DFT results

Ag₃YCl₆ [C2/m]; hybrid DFT (HSE06); calculated least direct gap 3.76 eV
InSr [Fdd2]; DFT (r2SCAN); net moment 0.00 μB per atom
(101̄4)-oriented YInB₂O₆ surface [R3̄], atoms: as cut; DFT (r2SCAN); semilocal ionisation energy 7.02 eV; semilocal electron affinity 2.32 eV
strontianite (strontium carbonate), (100) surface plane; DFT (r2SCAN); surface energy 0.59 J/m²
LaIr5Si2 [Immm]; DFT (r2SCAN); energy of formation -0.73 eV per atom
(311)-oriented Cu₄MgNd surface [F4̄3m]; DFT (r2SCAN); surface energy 1.29 J/m²
(110)-oriented Ti₂Si surface [I4/mcm]; DFT-PBEsol; surface energy 2.70 J/m²
InAlN2 [Pna21], neutral N vacancy; DFT (r2SCAN); change of the net moment by a vacancy 0.00 μB
xifengite (Fe₅Si₃); r2SCAN, with faces that a learned potential relaxed and DFT didn't; formation energy of a 5 nm particle, from slabs that a learned potential relaxed and DFT didn't -0.027 eV per atom
BiSc₂O [P4/nmm]; r2SCAN+rVV10; density 7.05 g/cm³; energy above competing phases 41 meV/atom; cohesive energy 5.51 eV/atom; states at Fermi level 0.45 per eV per atom
Sn₃InCa₃ [Imm2]; r2SCAN+rVV10; net moment 0.00 μB per atom
Cd5TeS4 [I-4m2]; hybrid DFT (HSE06); calculated band gap 1.38 eV [expt.: CdS0.8Te0.2 (alloy, wurtzite, P63mc): optical gap 2.0 eV (film, direct allowed transition, optical transmission)]